We ran scalar-relativistic r2SCAN on the Be–Zr pair (neutral atoms, isolated) (putative electronic ground state) and found that its ε_HOMO(R = 0.8 Å) is -4.99 eV, its ε_HOMO(R = 0.9 Å) is -4.89 eV, its ε_HOMO(R = 1 Å) is -4.78 eV, its ε_HOMO(R = 1.1 Å) is -4.69 eV, its ε_HOMO(R = 1.2 Å) is -4.64 eV and its ε_HOMO(R = 1.3 Å) is -4.64 eV.
We ran scalar-relativistic r2SCAN on the Ga–W pair (neutral atoms, isolated) (putative electronic ground state) and found that its ε_HOMO(R = 0.35 Å) is -5.69 eV, its ε_HOMO(R = 0.4 Å) is -5.16 eV, its ε_HOMO(R = 0.45 Å) is -5.10 eV, its ε_HOMO(R = 0.5 Å) is -5.20 eV, its ε_HOMO(R = 0.6 Å) is -4.72 eV and its ε_HOMO(R = 0.7 Å) is -4.59 eV.
When the Zn–Ta pair (neutral atoms, isolated) (putative electronic ground state) is calculated with scalar-relativistic r2SCAN, the ε_HOMO(R = 2.4 Å) is -3.73 eV and the ε_HOMO(R = 2.6 Å) is -3.66 eV.
We ran scalar-relativistic r2SCAN on the Ag–Cs pair (neutral atoms, isolated) (putative electronic ground state) and found that its ε_HOMO(R = 0.8 Å) is -2.74 eV, its ε_HOMO(R = 0.9 Å) is -2.76 eV, its ε_HOMO(R = 1 Å) is -3.07 eV, its ε_HOMO(R = 1.1 Å) is -3.22 eV, its ε_HOMO(R = 1.2 Å) is -3.23 eV and its ε_HOMO(R = 1.3 Å) is -3.19 eV.
We ran scalar-relativistic r2SCAN on the O–Pb pair (neutral atoms, isolated) (putative electronic ground state) and found that its ε_HOMO(R = 1.8 Å) is -6.37 eV.
When the Ge–Ru pair (neutral atoms, isolated) (putative electronic ground state) is calculated with scalar-relativistic r2SCAN, the ε_HOMO(R = 0.3 Å) is -4.02 eV, the ε_HOMO(R = 0.35 Å) is -5.03 eV, the ε_HOMO(R = 0.4 Å) is -5.35 eV, the ε_HOMO(R = 0.45 Å) is -5.46 eV, the ε_HOMO(R = 0.5 Å) is -3.97 eV and the ε_HOMO(R = 0.6 Å) is -4.36 eV.
We ran scalar-relativistic r2SCAN on an isolated pair of neutral O and Mo atoms (lowest electronic state found) and found that its ε_HOMO(R = 0.15 Å) is -3.58 eV, its ε_HOMO(R = 0.2 Å) is -5.46 eV, its ε_HOMO(R = 0.25 Å) is -5.52 eV, its ε_HOMO(R = 0.3 Å) is -5.53 eV, its ε_HOMO(R = 0.35 Å) is -5.25 eV and its ε_HOMO(R = 0.4 Å) is -4.89 eV.
We ran scalar-relativistic r2SCAN on the Cu–Hg pair (neutral atoms, isolated) (putative electronic ground state) and found that its ε_HOMO(R = 0.8 Å) is -4.63 eV, its ε_HOMO(R = 0.9 Å) is -5.09 eV, its ε_HOMO(R = 1 Å) is -5.24 eV, its ε_HOMO(R = 1.1 Å) is -4.48 eV, its ε_HOMO(R = 1.2 Å) is -3.84 eV and its ε_HOMO(R = 1.3 Å) is -3.59 eV.